ScCr₂AlO₆ in R3, no. 146 was studied in rigid-ion Morse (force field), where its lowest optical phonon frequency at Γ (imaginary shown as negative) equals 236.2 cm-1. Within PET-OMat-S (machine-learned potential), Lu2FeGaC in P4/mmm is found to have an incompressibility of 111 GPa.